Crystal	Case	Functional	Remark	Result
gaseous TaCl3(OMe)	name: trichloro(methoxo)tantalum	G0W0@ωB97X-D3(BJ)//ωB97X-D3(BJ)	not checked against measurements	binding energy of occupied level 13 (counted from the highest, with levels of like energy grouped) 16.6 eV; binding energy of occupied level 14 (counted from the highest, with levels of like energy grouped) 17.0 eV; binding energy of occupied level 15 (counted from the highest, with levels of like energy grouped) 23.2 eV; binding energy of occupied level 16 (counted from the highest, with levels of like energy grouped) 24.6 eV; binding energy of occupied level 17 (counted from the highest, with levels of like energy grouped) 31.6 eV
gaseous SF3	name: sulfur trifluoride	G0W0@ωB97X-D3(BJ)//ωB97X-D3(BJ)	not checked against measurements	binding energy of occupied level 13 (counted from the highest, with levels of like energy grouped) 24.4 eV; binding energy of occupied level 14 (counted from the highest, with levels of like energy grouped) 25.2 eV; binding energy of occupied level 15 (counted from the highest, with levels of like energy grouped) 37.4 eV; binding energy of occupied level 16 (counted from the highest, with levels of like energy grouped) 40.2 eV
gaseous SiF2(NEt2)	name: (diethylamido)difluorosilicon	G0W0@ωB97X-D3(BJ)//ωB97X-D3(BJ)	not checked against measurements	binding energy of occupied level 13 (counted from the highest, with levels of like energy grouped) 15.4 eV; binding energy of occupied level 14 (counted from the highest, with levels of like energy grouped) 15.9 eV; binding energy of occupied level 15 (counted from the highest, with levels of like energy grouped) 16.2 eV; binding energy of occupied level 16 (counted from the highest, with levels of like energy grouped) 16.6 eV; binding energy of occupied level 17 (counted from the highest, with levels of like energy grouped) 17.0 eV; binding energy of occupied level 18 (counted from the highest, with levels of like energy grouped) 17.2 eV